First-principles data

Calculations on MgAl4(010) surface (P-1) (18.8-Å-thick slab) with PBEsol yield a mean density of states in a window of roughly ±0.2 eV centred on EF of 0.406 states/eV per atom.
Calculations on a thin film exposing the (311) face of Au (thickness t ≈ 9 Å) with PBEsol yield a mean density of states in a window of roughly ±0.2 eV centred on EF of 0.322 states/eV per atom.
Calculations on Sr2CuO2Br2(100) surface (I4/mmm) (6.0-Å-thick slab) with PBE (remark: doubtful) yield a mean density of states in a window of roughly ±0.2 eV centred on EF of 0.590 states/eV per atom.
Calculations on L10 NiFe (P4/mmm) with PBEsol yield a mean density of states in a window of roughly ±0.2 eV centred on EF of 0.620 states/eV per atom, an average Fermi velocity of 4.524 10⁵ m/s, a spin polarization near the Fermi level of -31.91 % and a maximum spin magnetic moment on a single atom of 2.570 μB. Experimentally, Fe0.5Ni0.5 (alloy, Fm-3m) has an ordered moment of 2.6 μB (for Fe, neutron diffraction and magnetometry).
With PBE, we obtain for TiHfCN(110) surface (P4/mmm) (11.1-Å-thick slab) a mean density of states in a window of roughly ±0.2 eV centred on EF of 0.249 states/eV per atom.
Calculations on Z phase (NbCrN) with PBE yield a mean density of states in a window of roughly ±0.2 eV centred on EF of 0.395 states/eV per atom.
Calculations on delta′-NbN with PBEsol yield a mean density of states in a window of roughly ±0.2 eV centred on EF of 0.200 states/eV per atom and an average Fermi velocity of 4.783 10⁵ m/s.
With PBE, we obtain for ε-TaN(10-10) surface (P-62m) (7.5-Å-thick slab) a mean density of states in a window of roughly ±0.2 eV centred on EF of 0.367 states/eV per atom.
Calculations on a (11-20) film of NiTe (about 8 Å thick, with S for the outermost Te) with PBEsol yield a mean density of states in a window of roughly ±0.2 eV centred on EF of 0.683 states/eV per atom.
Calculations on CoCu (P-6m2) with PBE yield a mean density of states in a window of roughly ±0.2 eV centred on EF of 0.962 states/eV per atom, an average Fermi velocity of 3.267 10⁵ m/s, a spin polarization near the Fermi level of -64.44 % and a maximum spin magnetic moment on a single atom of 1.625 μB.
With r²SCAN, we obtain for a thin film exposing the (001) face of FeCo2 (~8 Å thick ({0001} of the parent hexagonal lattice)) a mean density of states in a window of roughly ±0.2 eV centred on EF of 0.824 states/eV per atom, a spin polarization near the Fermi level of -68.60 % and a maximum spin magnetic moment on a single atom of 2.993 μB.
With LDA, we obtain for B2 RuSi(110) surface (4.1-Å-thick slab) a mean density of states in a window of roughly ±0.2 eV centred on EF of 0.822 states/eV per atom.
With PBE+D3(BJ), we obtain for PtPdS4 (P2/m) a mean density of states in a window of roughly ±0.2 eV centred on EF of 0.217 states/eV per atom.
With PBEsol, we obtain for ζ-Fe2N-type W2C(001) surface (10.4-Å-thick slab) a mean density of states in a window of roughly ±0.2 eV centred on EF of 0.641 states/eV per atom.
Calculations on L11 CuNi(11-20) surface (5.0-Å-thick slab) with LDA (remark: doubtful) yield a mean density of states in a window of roughly ±0.2 eV centred on EF of 1.313 states/eV per atom.
Calculations on PdCoOSe (R3m) with LDA yield a mean density of states in a window of roughly ±0.2 eV centred on EF of 0.750 states/eV per atom and an average Fermi velocity of 1.846 10⁵ m/s.
Calculations on the (0001) surface of rhombohedral Bi (R-3m) (11.6 Å film) with PBEsol (remark: doubtful) yield a mean density of states in a window of roughly ±0.2 eV centred on EF of 0.103 states/eV per atom.
Calculations on RuPt (P-6m2) with r²SCAN+rVV10 yield a mean density of states in a window of roughly ±0.2 eV centred on EF of 1.329 states/eV per atom and an average Fermi velocity of 3.695 10⁵ m/s.
Calculations on CoCu2(0001) surface (P-3m1) (6.3-Å-thick slab) with PBE yield a mean density of states in a window of roughly ±0.2 eV centred on EF of 1.095 states/eV per atom, a spin polarization near the Fermi level of -67.32 % and a maximum spin magnetic moment on a single atom of 1.574 μB.
Calculations on the (11-20) surface of Ag2GaSn (P-6m2) (4.8 Å film) with PBE yield a mean density of states in a window of roughly ±0.2 eV centred on EF of 0.442 states/eV per atom.
Calculations on the (001) surface of CoNiSi2 (P21) (8.9 Å film) with vdW-DF2 yield a mean density of states in a window of roughly ±0.2 eV centred on EF of 0.492 states/eV per atom.
With PBE+D3(BJ), we obtain for a sheet of Hf2ZrSe4Te2 (C2/m) (1 layer) (remark: doubtful) a mean density of states in a window of roughly ±0.2 eV centred on EF of 0.151 states/eV per atom.
With r²SCAN+D3(BJ), we obtain for a 2D sheet of ordered Zr0.5Ti0.5Se2 (P2/m) (thickness 1 layer) (remark: doubtful) a mean density of states in a window of roughly ±0.2 eV centred on EF of 0.112 states/eV per atom.
With PBEsol, we obtain for Cu3Sn(0001) surface (P6_3/mmc) (4.3-Å-thick slab) a mean density of states in a window of roughly ±0.2 eV centred on EF of 0.510 states/eV per atom.
Calculations on ordered Hf0.5Ti0.5Si(100) surface (Pmn2_1) (7.4-Å-thick slab) with PW91 yield a mean density of states in a window of roughly ±0.2 eV centred on EF of 0.606 states/eV per atom.
With PBEsol, we obtain for BaTaS3(10-10) surface (P6_3/mmc) (17.6-Å-thick slab) a mean density of states in a window of roughly ±0.2 eV centred on EF of 0.302 states/eV per atom.
With r²SCAN, we obtain for the (110) surface of Hf6C5 (C2/m) (9.4 Å film) a mean density of states in a window of roughly ±0.2 eV centred on EF of 0.426 states/eV per atom.
With vdW-DF-cx, we obtain for HfTeS2 (P2_1/m) a mean density of states in a window of roughly ±0.2 eV centred on EF of 0.070 states/eV per atom.
With PBE, we obtain for the (10-10) surface of TiMoN2 (P-3m1) (9.7 Å film) a mean density of states in a window of roughly ±0.2 eV centred on EF of 0.439 states/eV per atom.
With RPBE, we obtain for WP2(100) surface (C2/m) (14.8-Å-thick slab) a mean density of states in a window of roughly ±0.2 eV centred on EF of 0.416 states/eV per atom.
Calculations on the (10-10) surface of TiCrAlC (P-3m1) (5.1 Å film) with r²SCAN (remark: doubtful) yield a mean density of states in a window of roughly ±0.2 eV centred on EF of 0.887 states/eV per atom.
With rev-vdW-DF2, we obtain for a thin film exposing the (110) face of Rh (thickness t ≈ 8 Å) a mean density of states in a window of roughly ±0.2 eV centred on EF of 1.648 states/eV per atom.